{"formula": "R-stacked bilayer WS2 sliding from the AbA BcB to the AbA CaC configuration", "case": "under a vertical pressure of 2 GPa, sites lettered from the bottom, anions in capitals", "xc": "rev-vdW-DF2", "remark": "not checked against measurements", "max. interlayer shear stress [MPa]": 856}